Simulation summary

Crystal	Space group	System	Method	Remark	Substitution energy E_sub [eV]
bixbyite indium oxide	Ia-3, No. 206	Au_In (site 1 of 2), sublattice concentration 1/16	MACE-MPA-0 (machine-learned potential)	-	4.95
ZrTaV2Ge2	P4mm, No. 99	Hf_Zr, sublattice concentration 1/4	rVV10	doubtful: it includes the strain energy of another functional's geometry	0.19
Zr5CoPb3	P63/mcm, No. 193	Al_Co, sublattice concentration 1/4	DFT (r2SCAN)	-	-0.69
Nb6WIr	Amm2, No. 38	Ti_Nb (site 1 of 4), sublattice concentration 1/24	OFR2	doubtful: it includes the strain energy of another functional's geometry	0.15